Calculated properties

We ran r2SCAN meta-GGA on FeCoRh in I4mm and found that its average Bader charge of Fe is 0.48 e, its average Bader charge of Co is 0.08 e and its average Bader charge of Rh is -0.56 e. When double perovskite UMgBa2O6 is calculated with r2SCAN meta-GGA, the average Bader charge of Ba is 1.59 e, the average Bader charge of Mg is 1.76 e, the average Bader charge of U is 2.89 e and the average Bader charge of O is -1.31 e. We ran r2SCAN meta-GGA on Sn2PaNa3S6 in C2/m and found that its average Bader charge of Na is 0.87 e, its average Bader charge of Pa is 2.31 e, its average Bader charge of Sn is 1.11 e and its average Bader charge of S is -1.19 e. We ran r²SCAN+rVV10 on AgMgIn2Te4 in Fmm2 and found that its average Bader charge of Ag is 0.17 e, its average Bader charge of Mg is 1.60 e, its average Bader charge of In is 0.73 e and its average Bader charge of Te is -0.81 e. We ran r2SCAN meta-GGA on Ba2SrCa9 in P4/mmm and found that its average Bader charge of Ba is 0.62 e, its average Bader charge of Sr is 0.88 e and its average Bader charge of Ca is -0.24 e. We ran r2SCAN meta-GGA on SrS3O9 in P2_1 and found that its average Bader charge of Sr is 1.77 e, its average Bader charge of S is 3.51 e and its average Bader charge of O is -1.37 e. When Ga3In5Mg3 in P-62m is calculated with r2SCAN meta-GGA, the average Bader charge of Mg is 1.45 e, the average Bader charge of In is -0.46 e and the average Bader charge of Ga is -0.68 e. When Au3BaAs in I4mm is calculated with r2SCAN meta-GGA, the average Bader charge of Ba is 1.41 e, the average Bader charge of Au is -0.42 e and the average Bader charge of As is -0.15 e. When AgY3GeS7 in P6_3 is calculated with r2SCAN meta-GGA, the average Bader charge of Ag is 0.23 e, the average Bader charge of Y is 2.05 e, the average Bader charge of Ge is 1.43 e and the average Bader charge of S is -1.12 e. When SiBCNH3Cl5 in P21/m is calculated with r²SCAN+rVV10, the average Bader charge of Si is 3.06 e, the average Bader charge of B is 2.17 e, the average Bader charge of C is 0.29 e, the average Bader charge of N is -1.96 e, the average Bader charge of H is 0.06 e and the average Bader charge of Cl is -0.75 e. We ran r2SCAN meta-GGA on Cu5ScS4 in Immm and found that its average Bader charge of Cu is 0.51 e, its average Bader charge of Sc is 1.81 e and its average Bader charge of S is -1.09 e. We ran r2SCAN meta-GGA on marcasite-type MnSb2 and found that its average Bader charge of Mn is 0.58 e and its average Bader charge of Sb is -0.29 e. We ran r2SCAN meta-GGA on CaZr(AsO4)2 in C2/m and found that its average Bader charge of Ca is 1.68 e, its average Bader charge of Zr is 2.77 e, its average Bader charge of As is 2.86 e and its average Bader charge of O is -1.27 e. When C20H40CoN4O12 in P-1 is calculated with r²SCAN+rVV10, the average Bader charge of N is -1.31 e, the average Bader charge of H is 0.18 e, the average Bader charge of Co is 1.47 e, the average Bader charge of C is 0.59 e and the average Bader charge of O is -1.26 e. When CeAu4Cd2 in I4/mmm is calculated with r2SCAN meta-GGA, the average Bader charge of Ce is 1.70 e, the average Bader charge of Au is -0.66 e and the average Bader charge of Cd is 0.48 e. We ran r²SCAN+rVV10 on PdY2Te in R-3m and found that its average Bader charge of Y is 1.72 e, its average Bader charge of Pd is -2.01 e and its average Bader charge of Te is -1.42 e. We ran r2SCAN meta-GGA on Pd9Nb2Sb in P4/mmm and found that its average Bader charge of Nb is 1.50 e, its average Bader charge of Pd is -0.37 e and its average Bader charge of Sb is 0.33 e. When AuSb2P in Cm is calculated with r2SCAN meta-GGA, the average Bader charge of Au is -0.48 e, the average Bader charge of Sb is 0.50 e and the average Bader charge of P is -0.53 e. We ran r2SCAN meta-GGA on Ba6Pd3Ag in P21/m and found that its average Bader charge of Ba is 1.04 e, its average Bader charge of Pd is -1.65 e and its average Bader charge of Ag is -1.32 e. We ran r2SCAN meta-GGA on scheelite-type CrSrO4 and found that its average Bader charge of Sr is 1.71 e, its average Bader charge of Cr is 2.21 e and its average Bader charge of O is -0.98 e. We ran r2SCAN meta-GGA on InAu4Ba2Ge3 in P-4m2 and found that its average Bader charge of Ba is 1.32 e, its average Bader charge of Au is -0.82 e, its average Bader charge of In is 0.47 e and its average Bader charge of Ge is 0.06 e. We ran r2SCAN meta-GGA on RbScSe2O8 in P-3 and found that its average Bader charge of Rb is 0.91 e, its average Bader charge of Sc is 2.21 e, its average Bader charge of Se is 3.03 e and its average Bader charge of O is -1.15 e. We ran r2SCAN meta-GGA on Mg2Co3Sn in R-3m and found that its average Bader charge of Mg is 1.57 e, its average Bader charge of Co is -0.78 e and its average Bader charge of Sn is -0.80 e. We ran r²SCAN+U on SrFeTe2O6 in C2/c and found that its average Bader charge of Sr is 1.67 e, its average Bader charge of Fe is 1.48 e, its average Bader charge of Te is 2.27 e and its average Bader charge of O is -1.28 e.